- NiGa2Se4 (space group I-42m, #121), (101) surface plane, film thickness 9.8 Å: DFT-PBE largest single-site spin moment (m_max) 1.129 μB